A vacancy–Cu defect pair (V_O–Cu_Zn) in wurtzite ZnO (space group P6₃mc, hexagonal) (charge 0, spin 1/2, about Cs symmetry, nucleus: Zn with 4 O at 1.96 to 2.00 Å, 3.19 Å from the atom with the most spin) was studied in r2SCAN on HSE06 geometries (remark: this charge is never the stable one), where its ⁶⁷Zn electric quadrupole coupling e²qQ/h equals 4.39 MHz and its spin density integrated over the atom's Voronoi cell equals 0.003 electrons.

Within r2SCAN with a full core hole, an O atom (neighbours Ga at 1.90 Å (which has 4 O), Zn at 2.03 Å (4 O), Zn at 2.14 Å (4 O), In at 2.17 Å (4 O)) in amorphous 1:1:4 indium-gallium-zinc oxide (defect-free, melt-quenched sample 6, broadened by 1 eV, energy scale aligned to the experimental peak of ZnO) (remark: not checked against measurements; a learned potential made the glass) is found to have an O K-edge XAS peak cross-section (1st of 3 peaks) of 1.31 Mb, an oxygen K-edge photoabsorption cross section at peak 2 of 3 of 0.89 Mb and an O K-edge absorption cross section at the 3rd of 3 peaks of 0.41 Mb.

Within a collision-limit estimate on ωB97M-V//PBE0-D3(BJ), the gas-phase reaction Zr(OMe)4(NMe3) → Zr(OMe)4 + NMe3 (remark: not checked against measurements) is found to have a log10 of the upper-bound first-order rate constant (s⁻¹) in the high-pressure limit at 200 °C of 10.0, a log10 of the upper-bound first-order rate constant (s⁻¹) in the high-pressure limit at 300 °C of 11.3 and a log10 of the upper-bound first-order rate constant (s⁻¹) in the high-pressure limit at 400 °C of 12.3.

Within r2SCAN on HSE06 geometries, a Mg–Be defect pair (Mg_Si–Be_Si) in 4H-SiC (4H polytype, charge -1, spin 1/2, on the hexagonal site of Si and the hexagonal site of Si, about C1 symmetry, nucleus: C with 3 Si at 1.86 to 1.91 Å, 5.5 Å from the atom with the most spin) (remark: may be spin-contaminated; in a test radical the isotropic part was over 25% off the all-electron value) is found to have an isotropic HFCC for ¹³C of -36.1 MHz and a dipolar part of the ¹³C hyperfine interaction, (A∥ − A_iso)/2 of -15.7 MHz.

The reaction O-Si(SiCl3)Cl2* + iPrOH → O-Si(SiCl3)Cl(OiPr)* + HCl (co-reactant's ligand exchange; following O-H* + Si2Cl6 → O-Si(SiCl3)Cl2* + HCl; the grafted Si is bonded to one O of the surface; SiCl3 = trichlorosilyl) on α-cristobalite SiO2(101) with 4.9 single silanols per nm² (1.63 nm² cell) was studied in HSE06-D3(BJ)//r2SCAN+rVV10 with a CCSD(T) cluster correction (remark: r2SCAN+rVV10 missed its lab check on barriers; a higher saddle may lie on the way), where its activation energy E_a measured from the adsorbed state equals 0.71 eV, its E_TS relative to the separated reactants equals -0.16 eV and its reverse barrier from the adsorbed products equals 0.68 eV.

a single Pt adatom on bare monoclinic HfO2(-111) was studied in transition-state theory on PBEsol with r2SCAN+rVV10's prefactor (remark: the same calculation in r2SCAN+rVV10 missed its lab check on barriers; the adatom is metastable, as it's lower once it enters or rearranges the surface), where its single-path hopping rate in the most favorable direction at 25 °C equals 2.3e-06 s⁻¹, its single-path hopping rate in the most favorable direction at 100 °C equals 0.012 s⁻¹, its single-path hopping rate in the most favorable direction at 250 °C equals 210 s⁻¹ and its single-path hopping rate in the most favorable direction at 400 °C equals 47000 s⁻¹.

Within ωB97M-V//ωB97X-D3(BJ), the product complex of the gas-phase ligand exchange SiF3CH3 + Al(CH3)3 → SiF2(CH3)2 + Al(CH3)2F (singlet) (remark: not checked against measurements) is found to have a relative enthalpy at 298 K (vs. separated reactants) of -110.5 kJ mol⁻¹.

Within HSE06 + one-dimensional multiphonon theory, a vacancy of Ti in anatase TiO2 (space group I41/amd) (net spin 2 μB at charge 0 and 1 μB at charge -1, in a metastable form at charge 0) (remark: one charge is never the lowest (negative U); one vibration describes it poorly; other routes probably dominate; such values missed their lab check badly, and real capture can be far faster) is found to have a σ_n (direct multiphonon, 300 K, q = 0) of 3.5e-20 cm², a σ_n (direct multiphonon, 150 K, q = 0) of 2.1e-20 cm², a σ_n (direct multiphonon, 450 K, q = 0) of 4.7e-20 cm², a nonradiative electron capture coefficient at 300 K, direct multiphonon emission, for a center initially in charge state 0 of 4.4e-13 cm³/s and an apparent activation energy for thermally activated electron capture, from σ_n(T) near 300 K, capture at charge 0 of 0.02 eV.